At the rev-vdW-DF2 level, an ordered monolayer of the carboxylic acid C12H25NO2 (R-COOH → RCOO* + H*, R = 11-aminoundecyl, H* on a surface anion) on bare rutile TiO2(110) (remark: not checked against measurements; sensitive to the slab's thickness; a small difference, which magnifies errors; at one density or more, protons moved, so the layer isn't quite the equation's product) shows a ΔE per added molecule (2.61 → 3.49 molecules/nm², ΔE < 0 favorable) of -2.5 eV.